Task: estimate the r2SCAN+rVV10 result for HfCp(NMe2)3 adsorbed on bare In0.5Ga0.5As(110) (undissociated, 0.51 molecules/nm²) (remark: the alloy is an ordered stand-in).
Answer: net Bader charge on the adsorbate 0.09 e and vacuum level shift on adsorption -0.84 eV

Task: estimate the rev-vdW-DF2 result for Ti(CH3NCH2)(N(CH3)2)3(ad) on the (0001) face of Ti5Si3 ending in a mixed Si–Ti layer (remark: the program warned about an electronic state; some starts fell apart, so it may be short-lived).
Answer: net Bader charge on the adsorbate -0.80 e, work function change on adsorption (one adsorbate per 1.44 nm²) -1.06 eV and highest harmonic wavenumber of the adsorbate 3065 cm-1

Q: What does rev-vdW-DF2 give for Rh(C2H4)2(acac) on Rh(111) with 6.4 CH3 nm⁻² preadsorbed (1.57 nm² cell, acac: acetylacetonate)?
A: The net Bader charge on the adsorbate is 0.01 e, the work function change on adsorption is -0.15 eV and the highest harmonic wavenumber of the adsorbate is 3108 cm-1.

Q: What does rev-vdW-DF2 give for ScCp3 adsorbed on Al/Sc-terminated Al3Sc(111) precovered with 10.3 Sc per nm² (slab area 2.03 × 10⁻¹⁴ cm² per cell) (remark: an adsorbed state may be short-lived; it may split as it lands)?
A: The net Bader charge on the adsorbate is -5.64 e, the work function change on adsorption is -0.34 eV and the highest harmonic wavenumber of the adsorbate is 3144 cm-1.